Simulation summary

Q: What does r²SCAN+rVV10 give for NiAl(110) [Pm-3m]/RuAl(110) [Pm-3m]?
A: The work of separation (WoS) is 5.09 J/m2, the shortest nearest-neighbor distance across the interface is 2.48 Å and the ΔΦ (NiAl relative to RuAl) is 0.0900 eV.

Task: estimate the HSE06+SOC result for the Al0.9375Ga0.0625As0.375Sb0.625/GaSb interface on GaSb(001).
Answer: conduction-band edge of GaSb above that of Al0.9375Ga0.0625As0.375Sb0.625 -0.171 eV, valence-band edge of Al0.9375Ga0.0625As0.375Sb0.625 above that of GaSb -0.545 eV, theoretical Eg(Al0.9375Ga0.0625As0.375Sb0.625) 1.30 eV and theoretical Eg(GaSb) 0.589 eV

Q: What does r²SCAN+rVV10 give for Cs2O(0001) [R-3m]/ZnP2(001) [P4_32_12]?
A: The work of separation (WoS) is 0.325 J/m2, the shortest nearest-neighbor distance across the interface is 3.57 Å and the interface dipole potential is -1.88 eV.

Q: What does r²SCAN+rVV10 with HSE06 band edges give for Pm-3m SrTiO3(100) on C2221 Y3TaO7(010)?
A: The valence-band edge of SrTiO3 above that of Y3TaO7 is 0.117 eV and the conduction-band edge of SrTiO3 above that of Y3TaO7 is -1.61 eV.

Task: estimate the r²SCAN+rVV10 result for Al(111) [Fm-3m]/MoN(10-11) [P6_3mc], lattice match 4.
Answer: work of separation (WoS) 3.22 J/m2, shortest nearest-neighbor distance across the interface 1.87 Å and ΔΦ (Al relative to MoN) 0.368 eV

Q: What does r²SCAN+rVV10 give for Fm-3m Al(111) on Pn-3m Cu2O(111) (remark: this method failed a lab check: work of separation)?
A: The work of separation (WoS) is 2.11 J/m2.

Q: What does r²SCAN+rVV10 give for Pd(111) [Fm-3m]/PdTe2(0001) [P-3m1]?
A: The work of separation (WoS) is 2.31 J/m2, the shortest nearest-neighbor distance across the interface is 2.51 Å and the ΔΦ (Pd relative to PdTe2) is 0.499 eV.

Task: estimate the r²SCAN with HSE06 band edges result for AlGaSb2(110) covered by Pd2Si (remark: this method failed a lab check: a barrier's change between two contacts on one III–V crystal; this method failed a lab check: a barrier's change between two nitrides or other such compounds on Si or Ge).
Answer: n-SBH 0.488 eV and p-SBH 0.359 eV